Calculated properties

[HSE06] O-vacancy–H complex near the interface of Al-doped HfO2/SiO2 on Si(001), 0.5 Å into the amorphous SiO2 from interface 2, the first interface of SiO2 with HfO2 (remark: one site in one model; the passivant doesn't stay bonded at the defect; includes a wider rearrangement of the stack; not checked against measurements): E_b (>0 bound) vs. interstitial H at 2.4 Å in a-SiO2, E_F = E_CBM(Si) = -0.71 eV